DFT results

* SnSiC2 (Pmm2, orthorhombic): r²SCAN density 4.502 g/cm³, mean distance to the nearest neighbour 1.840 Å, lattice constant a 2.621 Å, lattice constant b 3.115 Å, lattice constant c 7.717 Å, mean distance from the Sn site to its 2 nearest neighbours 2.339 Å
* KSrHfNbO6 (F-43m, cubic): HSE density 6.201 g/cm³, mean distance to the nearest neighbour 2.164 Å, lattice constant a 8.089 Å, mean distance from the K site to its 12 nearest neighbours 2.860 Å
* VPd7 (Fm-3m, cubic): r²SCAN density 11.14 g/cm³, mean distance to the nearest neighbour 2.758 Å, lattice constant a 7.800 Å, mean distance from the Pd site to its 12 nearest neighbours 2.758 Å
* AgTlS2 (R-3m, rhombohedral): r²SCAN density 7.564 g/cm³, mean distance to the nearest neighbour 2.728 Å, lattice constant a 3.890 Å, lattice constant c 18.92 Å, mean distance from the Tl site to its 6 nearest neighbours 2.777 Å
* Cs2NaInF6 (Fm-3m, cubic): HSE density 4.753 g/cm³, mean distance to the nearest neighbour 2.340 Å, lattice constant a 8.977 Å, mean distance from the In site to its 6 nearest neighbours 2.092 Å [measured: density = 4.87 g/cm³ (K2NaCrF6 type, X-ray density), a = 8.905 Å (K2NaCrF6 type, Guinier powder X-ray diffraction)]
* CoPt6Mn5 (Cmmm): GGA-PBEsol density 14.92 g/cm³, mean distance to the nearest neighbour 2.638 Å, lattice constant a 3.930 Å, lattice constant b 11.77 Å, lattice constant c 7.237 Å, mean distance from the Mn site to its 12 nearest neighbours 2.711 Å
* ErAuAg (I4mm, tetragonal): GGA-PBEsol density 12.88 g/cm³, mean distance to the nearest neighbour 2.957 Å, lattice constant a 3.668 Å, lattice constant c 9.049 Å, mean distance from the Er site to its 10 nearest neighbours 3.008 Å
* USAs (P4/nmm, tetragonal): GGA-PBEsol density 10.00 g/cm³, mean distance to the nearest neighbour 2.721 Å, lattice constant a 3.801 Å, lattice constant c 7.932 Å, mean distance from the S site to its 5 nearest neighbours 2.739 Å [measured: density = 9.326 g/cm³ (PbFCl type, X-ray diffraction), a = 3.884, c = 8.176 Å (ZrSiS type)]